A random alloy of Cd0.75Pb0.25Se (P63mc) was studied in HSE (remark: The cell didn't keep the structure that is given, since its atoms moved up to 1.0 Å from their sites, so its values are those of a distorted form), where its computed band gap equals 1.85 eV. Within r²SCAN, the orthorhombic H6 Mg2 Na2 Ni1(110) surface (Pnma) (terminated by NaH over NaMg2H2) is found to have an empty surface states below conduction bottom of 0.26 eV and a tensile surface stress averaged over directions of 0.2 N/m. rhombohedral Cu1 Ga1 Sr2 (R3m) was studied in r2SCAN+rVV10, where its layer strain when freed equals 1.1 %, its layer spacing in the crystal equals 7.91 Å and its shortest contact between layers equals 4.62 Å. Within r²SCAN, the monoclinic Mg1 O6 Sr2 Te1(31-1) surface (C2/m) (terminated by O over O) is found to have a filled surface states above valence top of 0.60 eV, an empty surface states below conduction bottom of 0.13 eV and a tensile surface stress averaged over directions of -0.1 N/m.